Computed values

Measurements on Al (Fm-3m) find a = 4.05 Å and a density of 2.7 g/cm³ (cast).
Task: estimate the DFT-r2SCAN result for fcc Al.
Answer: lattice constant a 3.989 Å, density 2.823 g/cm³, mean distance to the nearest neighbour 2.821 Å and shortest distance between two atoms 2.821 Å

Task: estimate the DFT-r2SCAN result for H substituting for N in Ti2ZnN in P63/mmc (1 in 8).
Answer: lattice constant a 2.999 Å, lattice constant c 13.36 Å, mean distance from the doped site to its 6 nearest neighbours 2.136 Å and change in volume per atom 0.098 %

Q: What does DFT-r2SCAN give for P at the Se position ($\mathrm{P_{Se}}$) in HgCd$_2$SeTe$_2$ in Cmc2$_1$ (on 1 of 6 sublattice sites)?
A: The lattice constant a is 13.55 Å, the lattice constant b is 7.834 Å, the lattice constant c is 7.431 Å, the mean distance from the doped site to its 4 nearest neighbours is 2.485 Å and the change in volume per atom is -0.959 %.

Task: estimate the DFT-r2SCAN result for ZnCo$_3$Sc$_4$ in P4/mmm.
Answer: lattice constant a 3.179 Å and lattice constant c 12.91 Å

Task: estimate the r²SCAN+rVV10 result for Te at the Cl position ($\mathrm{Te_{Cl}}$) (site 2 of 3) in TcCl$_3$ in R$\bar{3}$m (on 1 of 18 sublattice sites).
Answer: lattice constant a 10.47 Å, lattice constant c 19.05 Å, mean distance from the doped site to its 2 nearest neighbours 2.723 Å and change in volume per atom -0.889 %

Task: estimate the DFT-r2SCAN result for Sn$_6$CuPd$_{12}$ in R$\bar{3}$.
Answer: lattice constant a 11.82 Å and lattice constant c 8.166 Å

Task: estimate the DFT-r2SCAN result for vanadium at the Cr position in CrSc$_2$H$_6$ in Fm$\bar{3}$m (on 1 of 4 sublattice sites).
Answer: lattice constant a 6.574 Å, mean distance from the doped site to its 6 nearest neighbours 1.739 Å and change in volume per atom 1.593 %

Task: estimate the DFT-PBEsol result for P at the As position ($\mathrm{P_{As}}$) (next to 6 Cr and 3 Ti) in CrTiAs in P$\bar{6}$2m (on 1 of 9 sublattice sites).
Answer: lattice constant a 6.531 Å, lattice constant c 3.279 Å, mean distance from the doped site to its 9 nearest neighbours 2.378 Å and change in volume per atom -1.107 %

Q: What does DFT-r2SCAN give for In$_5$Y$_4$Ba in P4/mmm?
A: The lattice constant a is 3.829 Å, the lattice constant c is 19.47 Å, the density is 6.206 g/cm³, the mean distance to the nearest neighbour is 3.292 Å and the shortest distance between two atoms is 3.233 Å.

Task: estimate the DFT-r2SCAN result for Bi at the Se position ($\mathrm{Bi_{Se}}$) in Mg$_4$SeTe$_3$ in R3m (on 1 of 4 sublattice sites).
Answer: lattice constant a 4.528 Å, lattice constant c 43.81 Å, mean distance from the doped site to its 4 nearest neighbours 2.873 Å and change in volume per atom 2.153 %

Task: estimate the DFT-r2SCAN result for Fe at the Si position ($\mathrm{Fe_{Si}}$) in Cr$_3$Si in Pm$\bar{3}$n (dopant: Fe, 12.5%).
Answer: lattice constant a 4.484 Å, mean distance from the doped site to its 12 nearest neighbours 2.509 Å and change in volume per atom 0.271 %

Q: What does DFT-r2SCAN give for SrSe$_2$ in C2/c?
A: The lattice constant a is 9.640 Å, the lattice constant b is 4.755 Å and the lattice constant c is 8.844 Å.

Q: What does DFT-PBEsol give for Zn$_2$Cd$_4$S$_3$Te$_3$ in P1?
A: The lattice constant a is 4.241 Å, the lattice constant b is 7.429 Å and the lattice constant c is 11.17 Å.

Task: estimate the r²SCAN+D3(BJ) result for Mo$_4$S$_5$Se$_3$ in P3m1.
Answer: lattice constant a 3.217 Å and lattice constant c 25.16 Å

Q: What does DFT-r2SCAN give for Sn$_3$SiO$_8$ in Immm?
A: The lattice constant a is 6.138 Å, the lattice constant b is 6.540 Å and the lattice constant c is 6.557 Å.

Task: estimate the DFT-r2SCAN result for Li$_3$Cs$_3$As$_2$ in R$\bar{3}$m.
Answer: lattice constant a 6.537 Å and lattice constant c 22.15 Å

Task: estimate the DFT-r2SCAN result for Hf at the Zr position ($\mathrm{Hf_{Zr}}$) (6-fold site) in Zr$_3$Ge$_2$ in P4/mbm (dopant: Hf, 8.33%).
Answer: lattice constant a 7.207 Å, lattice constant c 3.740 Å, mean distance from the doped site to its 6 nearest neighbours 2.829 Å and change in volume per atom -0.349 %

Task: estimate the DFT-r2SCAN result for Sb at the As position ($\mathrm{Sb_{As}}$) in La$_2$AsSe in Pmmn (on 1 of 8 sublattice sites).
Answer: lattice constant a 4.372 Å, lattice constant b 6.174 Å, lattice constant c 8.743 Å, mean distance from the doped site to its 6 nearest neighbours 3.150 Å and change in volume per atom 1.236 %

Q: What does DFT-r2SCAN give for S at the O position ($\mathrm{S_{O}}$) (next to 4 Lu) in WLu$_6$O$_{12}$ in R$\bar{3}$ (dopant: S, 4.17%)?
A: The lattice constant a is 9.727 Å, the lattice constant c is 9.166 Å, the mean distance from the doped site to its 4 nearest neighbours is 2.506 Å and the change in volume per atom is 2.921 %.

Q: What does DFT-r2SCAN give for Bi$_2$Zn$_2$Ca in P$\bar{3}$m1?
A: The lattice constant a is 4.564 Å, the lattice constant c is 7.592 Å, the density is 7.138 g/cm³, the mean distance to the nearest neighbour is 2.878 Å and the shortest distance between two atoms is 2.781 Å.

Task: estimate the DFT-r2SCAN result for Al$_9$Ag$_2$Ca$_3$ in C2/m.
Answer: lattice constant a 13.56 Å, lattice constant b 9.870 Å and lattice constant c 4.431 Å

Task: estimate the DFT-r2SCAN result for Sn substituting for Ti (site 1 of 2) in Ti3C2O in C2/m (1 in 18).
Answer: lattice constant a 5.305 Å, lattice constant b 9.194 Å, lattice constant c 5.322 Å, mean distance from the doped site to its 6 nearest neighbours 2.213 Å and change in volume per atom 1.875 %

Task: estimate the DFT-r2SCAN result for Se at the O position ($\mathrm{Se_{O}}$) (site 3 of 3) in hexagonal perovskite Nb$_4$Ba$_5$O$_{15}$ (on 1 of 15 sublattice sites).
Answer: lattice constant a 6.084 Å, lattice constant c 12.11 Å, mean distance from the doped site to its nearest neighbour 2.553 Å and change in volume per atom 8.606 %

Q: What does DFT-PBEsol give for ZrInSeS in R3m?
A: The lattice constant a is 3.588 Å and the lattice constant c is 24.33 Å.